Q: What does r²SCAN+rVV10 give for Pb2HfTiO6 [I4mm]?
A: The mass density is 9.27 g cm⁻³, the decomposition energy ΔE_d (compound minus competing phases) is 19 meV per atom and the cohesion energy is 6.19 eV atom⁻¹.

Task: estimate the r²SCAN result for CrO5SiV [C2/c].
Answer: modulus of rigidity (G) 98 GPa and E-modulus 253 GPa

Task: estimate the r²SCAN result for Al2ZrO5 [P-1].
Answer: net magnetization 0.00 μ_B/atom

Task: estimate the r²SCAN result for the (001) face of InNaO4Sn [P4122].
Answer: surface energy per unit area 1.01 J m⁻²